DFT results

Q: What does AM05 give for MgGa2Te4 [Aem2] (remark: doubtful: it includes the strain energy of another functional's geometry)?
A: The E_form is -0.44 eV/atom.

Q: What does DFT (LDA) give for SrSn2Te3 [P-3m1]?
A: The V/N is 32.6 Å^3/atom.

Task: estimate the DFT-PBEsol result for LiCd2GaS4 [I-4].
Answer: directional harmonic mean hole mass ⟨1/mh*⟩⁻¹ 0.477 m₀, G_Hill 19.95 GPa, Hill Young's modulus EH 53.18 GPa, elastic stiffness c11 69.79 GPa and elastic stiffness c12 47.32 GPa

Task: estimate the DFT-HSE06 result for Al3In3P2Bi3Sb [Pmm2].
Answer: computed energy band gap 0.00 eV